| Formula | Space group | Case | Method | Remark | Result |
|---|---|---|---|---|---|
| ZnInGaO₄ (indium gallium zinc oxide) | R3m | Si-on-O substitution (Si_O), ordered model, O site with 1×Zn + 3×In coordination, q = +4 e, Si moves off the site into a vacancy-plus-interstitial-like geometry, carrier scattering neglected, 1×10²⁰ defects per cm³, average over directions | PBEsol (partly with r²SCAN force constants) + T-matrix and Boltzmann transport | the same calculation in r2SCAN missed its lab check on dopants that give free carriers; the defect's scattering is probably a little low; the real, disordered material conducts heat much less well; rough, as an atom is too loosely held to be harmonic | lattice thermal conductivity at 300 K (with only the defect's force-constant change) 10.8 W/(m K) |
| 4H-silicon carbide | P6₃mc | Cr at an interstitial site (Crᵢ), 4H polytype, charge +1, 1 unpaired electron(s), no free-carrier scattering, 1×10²⁰ defects/cm³, direction-averaged | HSE06 (partly with r²SCAN force constants) + T-matrix and Boltzmann transport | the same calculation in r2SCAN missed its lab check on dopants that give free carriers; the defect's scattering is probably a little low; leaves out scattering by the defect's spin or reorientation | lattice thermal conductivity at 300 K (with only the defect's force-constant change, as if it had no mass) 347 W/(m K) |